MACE-MPA-0 (machine-learned potential) run on CdSn3Te4 (No. 221) finished: atomic volume = 31.9 Å³ per atom
PBEsol run on Hf2Ti2NiPd (No. 31) finished: atomic volume = 17.0 Å³ per atom
PET-MAD-S 1.6 (machine-learned potential) run on Mg3ZnS3Te (No. 6) finished: atomic volume = 24.2 Å³ per atom
optPBE-vdW run on Mo4AsP3 (No. 6) finished: atomic volume = 15.4 Å³ per atom
PET-MAD-S 1.6 (machine-learned potential) run on La8AgGa2 (No. 12) finished: atomic volume = 30.4 Å³ per atom
HSE06 run on Hf2Ni2SiGe3 (Pm) finished: atomic volume = 15.3 Å³ per atom
PBE0 run on Ba2TeH2 (I4/mmm) finished: atomic volume = 26.8 Å³ per atom
r2SCAN run on Cu2SiSSe2 (No. 36) finished: atomic volume = 19.5 Å³ per atom
CHGNet 0.3.0 (machine-learned potential) run on HfVO4 (No. 14) finished: atomic volume = 10.9 Å³ per atom
PBEsol run on Ca3PdNi (No. 11) finished: atomic volume = 24.1 Å³ per atom
SevenNet-l3i5 (machine-learned potential) run on Ta5Au (No. 65) finished: atomic volume = 18.3 Å³ per atom
r2SCAN run on NiAgCu2Al6 (No. 8) finished: atomic volume = 15.0 Å³ per atom
r2SCAN+rVV10 run on LaY3PtCu3 (No. 25) finished: atomic volume = 22.3 Å³ per atom
MACE-MPA-0 (machine-learned potential) run on V5Ru6Si (No. 65) finished: atomic volume = 13.3 Å³ per atom
PET-OMat-S (machine-learned potential) run on Y3BiTe2 (No. 12) finished: atomic volume = 30.2 Å³ per atom
PBEsol run on Hf4Zr2CoBi2 (No. 38) finished: atomic volume = 21.0 Å³ per atom